SrAcS2 (R-3m) / DFT-r2SCAN / total magnetic moment per atom 0.00 μB/atom